{"formula": "monoclinic La₃RuSn(010) slab", "sg": "P2₁/m, no. 11", "case": "7.2 Å thick layer", "xc": "HISS", "work function Φ [eV]": 2.14}
{"formula": "orthorhombic ScHf₂NiCu₂Al₃(010) slab", "sg": "Amm2, no. 38", "case": "11.1 Å thick layer", "xc": "PBEsol", "work function Φ [eV]": 3.69}
{"formula": "Y2CuAl3", "sg": "P3m1", "case": "(11-20) surface, 4.4 Å film", "xc": "PBEsol", "work function Φ [eV]": 3.60}
{"formula": "tetragonal TiAu₄(101) slab", "sg": "I4/m, no. 87", "case": "6.7 Å thick layer", "xc": "PBEsol", "work function Φ [eV]": 5.11}
{"formula": "cubic HfTiMoCo(110) slab", "sg": "F-43m, no. 216", "case": "8.8 Å thick layer", "xc": "rev-vdW-DF2", "work function Φ [eV]": 4.51}
{"formula": "rhombohedral Ti₂Co₃Al₂(11-20) slab", "sg": "R3m, no. 160", "case": "5.5 Å thick layer", "xc": "PBEsol", "remark": "doubtful: the cells may differ in a second way, such as a distortion that only some of them made, so their differences needn't come from the stated change", "work function Φ [eV]": 3.62}
{"formula": "monoclinic LiAuP₂(010) slab", "sg": "C2/m, no. 12", "case": "11.3 Å thick layer", "xc": "r²SCAN", "work function Φ [eV]": 4.92}
{"formula": "Co2Ni3As2", "case": "(010) film, about 11 Å thick (on the ordered crystal's own axes), with Ru for the outermost Co", "xc": "PBEsol", "work function Φ [eV]": 4.56}